First-principles data

At the DFT (r2SCAN) level, a (11-20)-oriented surface of ordered Mg0.8Cd0.2Te (R3m, No. 160) (6.8 Å thin film) shows a CBM depth below vacuum of 3.24 eV.
According to DFT-LDA, a (100)-oriented surface of BLiMgN2 (I-4m2, No. 119) (7.6 Å thin film) has a CBM depth below vacuum of 2.61 eV.
According to DFT (PBEsol), a thin film exposing the (001) face of ordered Mg0.2Cd0.8O (approximately 9 Å thick) has a CBM depth below vacuum of 4.63 eV.
At the hybrid DFT (HSE06) level, a (110)-oriented surface of ordered Cd0.75Zn0.25Te (Pmc2_1, No. 26) (8.6 Å thin film) shows a CBM depth below vacuum of 3.54 eV.
At the r2SCAN+SOC level, a (11-20)-oriented surface of B2Ga3P3Sb2 (R3m, No. 160) (7.5 Å thin film) shows a CBM depth below vacuum of 4.22 eV.
Measurements on BaSnO3 (Pm-3m) find an electron affinity of 3.91 eV. At the AM05 level, a (11-20)-oriented surface of barium metastannate (R-3, No. 148) (8.5 Å thin film) shows a CBM depth below vacuum of 2.52 eV.
According to rVV10, an ultrathin sheet of BeCl6SbTl (P3, No. 143) (2 monolayers) (remark: doubtful) has a CBM depth below vacuum of 1.96 eV.
According to DFT (PBEsol), a (11-20)-oriented surface of ordered Ga0.6Al0.4P0.8Sb0.2 (R3m, No. 160) (7.9 Å thin film) has a CBM depth below vacuum of 4.28 eV.